First-principles data

Q: What does PBE give for a slab model of the (100) surface of titanium monosilicide (≈13-Å-thick layer)?
A: The density of states within about 0.2 eV of the Fermi level is 0.528 states/eV per atom.

Task: estimate the PBEsol result for a neutral Li interstitial in Ga2S2Te (space group I41md) (30-atom cell, from the pure elements) (remark: doubtful: it includes the strain energy of another functional's geometry).
Answer: formation energy -0.52 eV

Q: What does LDA give for a free-standing 2D crystal of orpiment (arsenious sulfide) (layer count 2)?
A: The electron affinity is 4.11 eV.

Q: What does PBEsol+D3 give for the (10-10) wurtzite magnesium selenide surface (14.6 Å thick film) (remark: doubtful: it includes the strain energy of another functional's geometry)?
A: The surface energy is 0.61 J/m2.

Task: estimate the LDA result for Be$_{Al}$ in orthorhombic Ga$_3$AlAsP$_2$Sb (space group Aem2) (1 of 4 replaced) (remark: doubtful: it includes the strain energy of another functional's geometry).
Answer: substitution energy 0.84 eV

Measurements on undoped ZnS (4H, P63mc) find a band gap of 3.85 eV.
Task: estimate the PBEsol result for In$_{Zn}$ (site 2 of 2) in 4H-zinc monosulfide (space group P6$_3$mc) (25% In doping) (remark: doubtful: the moment doesn't fit the electron count, so bands are partly filled on this k-mesh).
Answer: theoretical widest gap near the Fermi level 0.435 eV and theoretical gap between filled and empty levels 0.000 eV

Task: estimate the r2SCAN+rVV10 result for neutral V$_{Se}$ (site 1 of 3) in trigonal TiSn$_2$S$_3$Se$_3$ (space group P3m1) (36 atoms per supercell, pure elements as reference) (remark: doubtful: it includes the strain energy of another functional's geometry).
Answer: formation energy 1.56 eV

Experimentally, HfO2 (phase not stated) has an electron affinity of 2.5 eV.
Q: What does HSE06@PBE give for the (100) t-hafnium(IV) oxide surface (7.1 Å thick film)?
A: The electron affinity is 1.46 eV.